| formula | system | functional | remark | result |
|---|---|---|---|---|
| alpha-cristobalite SiO2 (101) surface, single silanol coverage 4.9 /nm² | reaction O-SiMe3* + NH2 → O-SiMe2(CH2)* + NH3 (hydrogen abstraction by a radical; following O-H* + SiMe3(NMe2) → O-SiMe3* + HNMe2; the grafted Si is bonded to one O of the surface), cell cross-section 1.63 nm² parallel to the surface | transition-state theory on HSE06-D3(BJ)//r²SCAN+rVV10 | not checked against measurements; depends on whether the radical takes a hydrogen bond | common logarithm of the rate constant in s⁻¹ for the adsorbed reactant to cross the barrier at 300 °C 8.2; common logarithm of the rate constant in s⁻¹ for the adsorbed reactant to cross the barrier at 400 °C 8.9 |
| otherwise hydrogen-terminated Si(001) 2x1 surface | reaction SiH2Cl* → SiH* + HCl(g) (elimination from an adsorbed fragment; the group's Cl leaves with one of its own H atoms) at the two atoms of one dimer (Ge-SiH2Cl and Ge-H), cell cross-section 2.36 nm² parallel to the surface | transition-state theory on r²SCAN+rVV10 | not checked against measurements | log10[k(400 °C)/s⁻¹], starting from the first state of the path -7.7; log10[k(600 °C)/s⁻¹], starting from the first state of the path -2.7; log10[k(800 °C)/s⁻¹], starting from the first state of the path 0.4; log10[k(1000 °C)/s⁻¹], starting from the first state of the path 2.5 |
| clean Si(111)-2×2 with adatoms | reaction SiHCl3(g) → SiCl3* + H* (dissociative adsorption; SiCl3 goes to the Si rest atom and H to the Si adatom) at an adatom and the nearest rest atom (bare Si and bare Si), 1.54 nm² cell | transition-state theory on r²SCAN+rVV10 | this method missed its lab check on barriers; a barrierless path may exist | lg(k/s⁻¹) for passage over the barrier from the adsorbed state at 800 °C 10.2; lg(k/s⁻¹) for passage over the barrier from the adsorbed state at 1000 °C 10.4 |